r2SCAN+rVV10 predicts that CaInPuBr6 [P-31c] has an electron mass (in the ab plane) of 44 m_e.
r²SCAN predicts that YMgGa [P6_3/mmc] has a field gradient Vzz (Y) of -3.94 ×10²¹ V/m², a field gradient's asymmetry (Y) of 0.00, a field gradient Vzz (Mg) of -0.01 ×10²¹ V/m², a field gradient Vzz (Ga) of -3.27 ×10²¹ V/m², a field gradient's asymmetry (Ga) of 0.00 and a quadrupole coupling size (Ga) of 13.5 MHz.